DFT results

amorphous InGaZnO4 of low density (5.24 g/cm³), O atom (bonded to 2 Ga and 1 Zn; 3.88 Å from the defect) at interstitial H (charge +1; as a hydroxyl; nearest metals Zn at 2.6 Å, In at 2.6 Å, In at 2.7 Å, Zn at 2.9 Å and Zn at 3.1 Å) by HSE06 on r²SCAN geometries (remark: such values missed their lab check; a learned potential made the glass) => ¹⁷O C_Q 4.86 MHz